Simulation summary

Sc_{Mo} in 2H-MoSe2 [P63/mmc] was studied in HSE, where its distance from the Sc atom to its nearest neighbour, Se (charge 0) equals 2.60 Å, its displacement of the Sc atom from the lattice site (charge 0) equals 0.01 Å, its distance from the Sc atom to its nearest neighbour, Se (charge -1) equals 2.59 Å, its displacement of the Sc atom from the lattice site (charge -1) equals 0.02 Å, its distance from the Sc atom to its nearest neighbour, Se (charge -2) equals 2.60 Å and its displacement of the Sc atom from the lattice site (charge -2) equals 0.02 Å.